Crystal  Space group  Theory  Mean separation ⟨d⟩ between iron and its 2 closest neighbors [angstrom]
BaSr2Fe2Si4O14  C2, No. 5  r2SCAN  1.906